{"formula": "a-SiO2 with an OH site density of 4.1 sites/nm²", "case": "SiCl4 adsorbed, A = 1.45 nm² per cell", "xc": "HSE06-D3(BJ)//r²SCAN+rVV10", "remark": "not checked against measurements; one patch of a glass that a learned potential made; the reference surface relaxed to a lower form; the slab has a lower form", "molecular adsorption energy (negative if bound) [eV]": -0.75}